DFT (r2SCAN) gives orthorhombic TiMn2B4 (Immm) a crystallographic density Dx of 5.61 g/cc, an E_coh per atom of 5.84 eV/atom and a DOS(EF) of 0.265 per eV per atom.
DFT (r2SCAN) gives hexagonal KBeSb (P-6m2) a crystallographic density Dx of 3.39 g/cc and an E_coh per atom of 2.76 eV/atom.
DFT (r2SCAN) gives HfOS (P213) a crystallographic density Dx of 8.21 g/cc, a decomposition energy ΔEd (compound minus competing phases) of -4 meV/atom and an E_coh per atom of 6.86 eV/atom.
DFT (r2SCAN) predicts that orthorhombic HfTi2N (Cmmm) has a crystallographic density Dx of 8.07 g/cc, a decomposition energy ΔEd (compound minus competing phases) of -24 meV/atom, an E_coh per atom of 6.25 eV/atom and a DOS(EF) of 0.39 per eV per atom.
In experiments on Te2Cl (Pnma), the density is 5.08 g/cm³ (single crystal, X-ray). r2SCAN+D4 predicts that monoclinic Te2Cl (C2/m) has a crystallographic density Dx of 4.97 g/cc and a decomposition energy ΔEd (compound minus competing phases) of 39 meV/atom.
r2SCAN+D4 predicts that HgMoO4 (C2/c) has a crystallographic density Dx of 7.35 g/cc and a decomposition energy ΔEd (compound minus competing phases) of -66 meV/atom.
r2SCAN+rVV10 predicts that Ge2TeSe (P21/m) has a crystallographic density Dx of 5.56 g/cc, a decomposition energy ΔEd (compound minus competing phases) of 13 meV/atom, an E_coh per atom of 3.47 eV/atom and a DOS(EF) of 0.04 per eV per atom.
r2SCAN+rVV10 predicts that tetragonal ErOI (P4/nmm) has a crystallographic density Dx of 7.51 g/cc and a decomposition energy ΔEd (compound minus competing phases) of -135 meV/atom.
r2SCAN+rVV10 gives orthorhombic Cs2HfSeS2 (Cmcm) a crystallographic density Dx of 4.84 g/cc and an E_coh per atom of 4.60 eV/atom.
DFT (r2SCAN) gives ScTiN2 (P63/mmc) a crystallographic density Dx of 4.84 g/cc, a decomposition energy ΔEd (compound minus competing phases) of 97 meV/atom, an E_coh per atom of 6.54 eV/atom and a DOS(EF) of 0.28 per eV per atom.
DFT (r2SCAN) gives orthorhombic Cs4SnSiP4 (I222) a crystallographic density Dx of 3.75 g/cc, a decomposition energy ΔEd (compound minus competing phases) of 20 meV/atom and an E_coh per atom of 2.98 eV/atom.
r2SCAN+rVV10 gives triclinic Re2Se3S (P-1) a crystallographic density Dx of 8.70 g/cc, a decomposition energy ΔEd (compound minus competing phases) of 25 meV/atom and an E_coh per atom of 5.03 eV/atom.
DFT-PBEsol gives Sc2Rh4PbBi (P4/mmm) a crystallographic density Dx of 11.30 g/cc and a DOS(EF) of 0.40 per eV per atom.
r2SCAN+rVV10 gives rhombohedral CaY2Ge2Te2 (R-3m) a crystallographic density Dx of 5.53 g/cc, a decomposition energy ΔEd (compound minus competing phases) of 74 meV/atom, an E_coh per atom of 4.73 eV/atom and a DOS(EF) of 0.28 per eV per atom.
DFT (r2SCAN) gives monoclinic La2AgSBr5 (Pm) a crystallographic density Dx of 5.48 g/cc, a decomposition energy ΔEd (compound minus competing phases) of 47 meV/atom and an E_coh per atom of 4.18 eV/atom.
DFT-PBEsol predicts that tetragonal CaN2 (I4/mmm) has a crystallographic density Dx of 3.05 g/cc and a DOS(EF) of 0.42 per eV per atom.
r2SCAN+rVV10 gives Ac2OsIrI (P-6m2) a crystallographic density Dx of 10.35 g/cc, a decomposition energy ΔEd (compound minus competing phases) of 150 meV/atom, an E_coh per atom of 5.88 eV/atom and a DOS(EF) of 0.96 per eV per atom.
DFT (r2SCAN) predicts that orthorhombic MgBeF4 (Cmcm) has a crystallographic density Dx of 2.70 g/cc and an E_coh per atom of 5.12 eV/atom.
Experimentally, BaCO3 (Pnma) has a density of 4.3 g/cm³ (288 K). DFT (r2SCAN) predicts that rhombohedral BaCO3 (R3m) has a crystallographic density Dx of 4.38 g/cc, a decomposition energy ΔEd (compound minus competing phases) of 21 meV/atom and an E_coh per atom of 6.06 eV/atom.
r2SCAN+rVV10 gives TlInS2-II (R-3m) a crystallographic density Dx of 6.69 g/cc, a decomposition energy ΔEd (compound minus competing phases) of -41 meV/atom and an E_coh per atom of 3.50 eV/atom.
r2SCAN+rVV10 gives orthorhombic Cs2SnGeI6 (Amm2) a crystallographic density Dx of 4.54 g/cc, a decomposition energy ΔEd (compound minus competing phases) of 20 meV/atom and an E_coh per atom of 2.76 eV/atom.
DFT-PBEsol gives rhombohedral Li2ZnMo2N4 (R-3m) a crystallographic density Dx of 6.61 g/cc.
DFT (r2SCAN) predicts that tetragonal SrNiN (P4/mmm) has a crystallographic density Dx of 5.20 g/cc and an E_coh per atom of 4.38 eV/atom.
r2SCAN+rVV10 gives Cu2ZnTiS4 (P-42m) a crystallographic density Dx of 4.09 g/cc and an E_coh per atom of 4.21 eV/atom.
DFT-PBE gives orthorhombic VRh (Cmmm) a crystallographic density Dx of 9.36 g/cc, a decomposition energy ΔEd (compound minus competing phases) of -30 meV/atom, an E_coh per atom of 5.95 eV/atom and a DOS(EF) of 0.79 per eV per atom.
DFT (r2SCAN) predicts that MgTi4N5 (Immm) has a crystallographic density Dx of 4.99 g/cc, a decomposition energy ΔEd (compound minus competing phases) of 7 meV/atom, an E_coh per atom of 6.24 eV/atom and a DOS(EF) of 0.30 per eV per atom.
r2SCAN+rVV10 predicts that tetragonal Li2MgH4 (I4/mmm) has a crystallographic density Dx of 1.07 g/cc, a decomposition energy ΔEd (compound minus competing phases) of 36 meV/atom and an E_coh per atom of 2.41 eV/atom.
DFT (r2SCAN) predicts that tetragonal Th2CN (I41/amd) has a crystallographic density Dx of 11.06 g/cc, a decomposition energy ΔEd (compound minus competing phases) of -4 meV/atom, an E_coh per atom of 7.17 eV/atom and a DOS(EF) of 0.33 per eV per atom.
r2SCAN+rVV10 predicts that hexagonal YCuO3 (P63/mmc) has a crystallographic density Dx of 5.50 g/cc, a decomposition energy ΔEd (compound minus competing phases) of 86 meV/atom, an E_coh per atom of 5.68 eV/atom and a DOS(EF) of 0.15 per eV per atom.
Experiment gives HBO2 (phase not stated) a density of 2.486 g/cm³. r2SCAN+rVV10 predicts that orthorhombic HBO2 (P212121) has a crystallographic density Dx of 2.69 g/cc, a decomposition energy ΔEd (compound minus competing phases) of 26 meV/atom and an E_coh per atom of 5.60 eV/atom.
r2SCAN+rVV10 gives cubic NaLiSr2H6 (Fm-3m) a crystallographic density Dx of 2.90 g/cc, a decomposition energy ΔEd (compound minus competing phases) of 73 meV/atom and an E_coh per atom of 2.57 eV/atom.
DFT (r2SCAN) predicts that Mg3NbO4N (P1) has a crystallographic density Dx of 4.14 g/cc and an E_coh per atom of 5.61 eV/atom.